Computed values

crystal	space group	system	functional	remark	result
Sr3Au9Ag2	C2/m	-	MS-B86bl	-	DOS within ~0.4 eV of E_F 0.286 states/eV per atom
Pd2Au2Bi	#127	-	HSE06	-	DOS within ~0.2 eV of E_F 0.386 states/eV per atom
CsNa2Bi	R-3m	neutral Ar interstitial, 32-atom cell, from the pure elements	HSE06	doubtful: it includes the strain energy of another functional's geometry	formation enthalpy 0.6 eV
YScB4	#191	Ca incorporated on the Y sublattice, 1 in 9	PBEsol	-	ΔE_sub 1.4 eV
SrCa2N2	#164	(11-20) facet, 11.8 Å film	PBEsol	-	specific surface energy 1.0 J m⁻²
TaRhAl2	#123	(110) facet, 12.4 Å film	HSEsol	doubtful	DOS within ~0.2 eV of E_F 0.369 states/eV per atom
Sn5S2Se8	C2/m	-	r²SCAN+D3(BJ)	doubtful	electron effective mass 0.35 mₑ
rocksaline MgWN2	-	-	r2SCAN	-	atomic volume 10 Å^3/atom
MgPt3	Pm-3m	neutral Pt vacancy, 32-atom cell	r²SCAN+SOC	-	DOS within ~0.4 eV of E_F 0.741 states/eV per atom
Ge7Si	#6	neutral vacant Ge site (site 12 of 14), 64-atom cell, Ge-rich	LDA	doubtful: it includes the strain energy of another functional's geometry	formation enthalpy 2.1 eV
Ti2SnN	#194	As incorporated on the Sn sublattice, 1 in 8	r²SCAN+SOC	doubtful	ΔE_sub -0.3 eV
Zn5S4Te	#82	(100) facet, 8.7 Å film	r2SCAN	-	ionization energy 5.9 eV